First-principles data

Hartree-Fock run on Cs₂AgSb (space group Cmcm) finished: bulk modulus = 11 GPa
PBEsol run on Hg₂SnSiP₄ (space group I-4) finished: bulk modulus = 74 GPa